Compound & Case & Theory & Remark & Result \\
\hline
amorphous In-Ga-Zn oxide (In:Ga:Zn = 1:1:2) & O atom (bonded to 1 In, 1 Ga and 2 Zn; 2.39 Å from the defect) at an O vacancy with one H 3.1 Å away (charge -1; as H on metal; the missing O was bonded to 1 In, 1 Ga and 2 Zn; the metals nearest to the vacant site are In at 1.7 Å, In at 2.1 Å, Zn at 2.2 Å, Ga at 2.7 Å and Zn at 3.2 Å) & DFT (r2SCAN) & such values missed their lab check; a learned potential made the glass; metals trap two of the electrons, and in HSE06 such forms are almost never as stable as charge +1; includes a lasting rearrangement of the glass & ¹⁷O C_Q 3.22 MHz; quadrupole asymmetry parameter η 0.35 \\
amorphous mixed oxide of indium, gallium and zinc in the atomic proportions 1:2:1 & O atom (bonded to 1 In and 2 Ga at 1.86 to 2.19 Å), pristine, quenched model 8 & DFT (r2SCAN) & such values missed their lab check; a learned potential made the glass & ¹⁷O C_Q 5.25 MHz; quadrupole asymmetry parameter η 0.83 \\
amorphous indium-gallium oxide (1:2 In:Ga) & O atom (bonded to 4 Ga; 3.25 Å from the defect) at an O vacancy holding one H (charge +1; as H on metal; the missing O was bonded to 1 In and 2 Ga; nearest metals Ga at 1.9 Å, In at 2.2 Å, Ga at 2.3 Å, Ga at 3.1 Å and Ga at 3.7 Å) & LAK on r²SCAN geometries & such values missed their lab check; a learned potential made the glass & ¹⁷O C_Q 2.71 MHz \\
amorphous Ga-Zn oxide (Ga:Zn = 2:1) & O atom (bonded to 2 Ga and 1 Zn; to 2 Ga and 2 Zn without the defect; 3.65 Å from the defect) at interstitial H (charge +1; as a hydroxyl; nearest metals Ga at 2.3 Å, Zn at 2.6 Å, Zn at 2.6 Å, Ga at 3.1 Å and Zn at 3.1 Å) & HSE06 on r²SCAN geometries & such values missed their lab check; a learned potential made the glass & ¹⁷O C_Q -4.85 MHz \\
amorphous mixed oxide of indium, gallium and zinc in the atomic proportions 2:1:3 & O atom (bonded to 3 In and 1 Zn at 2.10 to 2.26 Å), pristine, quenched model 5 & HSE06 on r²SCAN geometries & such values missed their lab check; a learned potential made the glass & ¹⁷O C_Q 2.83 MHz \\
amorphous indium-zinc oxide (1:2 In:Zn) & O atom (bonded to 1 In and 3 Zn; 3.70 Å from the defect) at interstitial H (charge -1; as a hydroxyl; nearest metals Zn at 2.5 Å, Zn at 2.7 Å, In at 2.8 Å, Zn at 2.8 Å and In at 3.1 Å) & LAK on r²SCAN geometries & such values missed their lab check; a learned potential made the glass; it may ionize in a larger cell; metals trap two of the electrons, and in HSE06 such forms are almost never as stable as charge +1; includes a lasting rearrangement of the glass; the sign means little, as η is near 1 & ¹⁷O C_Q 2.64 MHz \\
amorphous mixed oxide of indium, gallium and zinc in the atomic proportions 2:3:1 & O atom (bonded to 1 In and 2 Ga at 1.81 to 2.16 Å), pristine, quenched model 4 & HSE06 on r²SCAN geometries & such values missed their lab check; a learned potential made the glass & ¹⁷O C_Q 4.36 MHz \\
amorphous indium-zinc oxide (2:1 In:Zn) & O atom (bonded to 3 In and 1 Zn; 2.64 Å from the defect) at an O vacancy holding one H (charge +1; as H on metal; the missing O was bonded to 4 In; nearest metals In at 1.9 Å, In at 2.1 Å, In at 2.4 Å, In at 2.6 Å and In at 3.3 Å) & DFT (r2SCAN) & such values missed their lab check; a learned potential made the glass & ¹⁷O C_Q 4.93 MHz; quadrupole asymmetry parameter η 0.31 \\
amorphous indium-gallium oxide (1:1 In:Ga) & O atom (bonded to 3 In; 3.12 Å from the defect) at an O vacancy holding one H (charge +1; as H on metal; the missing O was bonded to 2 In and 1 Ga; nearest metals Ga at 1.7 Å, In at 2.2 Å, In at 2.3 Å, In at 3.6 Å and In at 3.7 Å) & HSE06 on r²SCAN geometries & such values missed their lab check; a learned potential made the glass & ¹⁷O C_Q 6.09 MHz \\
amorphous mixed oxide of indium, gallium and zinc in the atomic proportions 1:1:4 & O atom (bonded to 1 Ga and 3 Zn; 2.94 Å from the defect) at an O vacancy with one H 2.1 Å away (charge -1; as H on metal; the missing O was bonded to 1 Ga and 2 Zn; the metals nearest to the vacant site are Ga at 1.5 Å, Zn at 1.6 Å, Zn at 1.9 Å, Ga at 3.3 Å and Zn at 3.4 Å) & LAK on r²SCAN geometries & such values missed their lab check; a learned potential made the glass; it may ionize in a larger cell; metals trap two of the electrons, and in HSE06 such forms are almost never as stable as charge +1 & ¹⁷O C_Q 2.51 MHz \\
amorphous mixed oxide of indium, gallium and zinc in the atomic proportions 3:1:1 & O atom (bonded to 3 In; 2.67 Å from the defect) at an O vacancy with one H 2.9 Å away (charge -1; as H on metal; the missing O was bonded to 2 In, 1 Ga and 1 Zn; the metals nearest to the vacant site are In at 1.4 Å, Ga at 1.7 Å, In at 2.5 Å, Zn at 2.5 Å and In at 3.6 Å) & HSE06 on r²SCAN geometries & such values missed their lab check; a learned potential made the glass; metals trap two of the electrons, and in HSE06 such forms are almost never as stable as charge +1 & ¹⁷O C_Q 6.20 MHz \\
amorphous-phase Ga₂O₃ & O atom (bonded to 3 Ga; 2.75 Å from the defect) at an O vacancy (charge +2; the missing O was bonded to 3 Ga; nearest metals Ga at 1.8 Å, Ga at 2.5 Å, Ga at 2.5 Å, Ga at 2.5 Å and Ga at 3.1 Å) & LAK on r²SCAN geometries & such values missed their lab check; a learned potential made the glass; includes a lasting rearrangement of the glass & ¹⁷O C_Q 5.60 MHz \\